DFT results

r2SCAN+rVV10 run on a shorted capacitor of wurtzite AlN (0001) between Pt(111) electrodes, 8 cation planes thick, fcc Pt strained to fit the film, abrupt single-domain model, with 1/3 N removed for each outermost cation at its top interface, polarized away from the top interface, at the interface that the polarization points away from (remark: not checked against measurements; an electrode reconstructed) finished: area-normalised count of contacts from film nitrogen to electrode platinum = 8.0 per nm², minimum distance between N in the film and Pt in the electrode = 2.15 Å, average N(film)–Pt(electrode) contact distance = 2.15 Å, area-normalised count of contacts from film aluminum to electrode platinum = 32.0 per nm², minimum distance between Al in the film and Pt in the electrode = 2.41 Å, average Al(film)–Pt(electrode) contact distance = 2.76 Å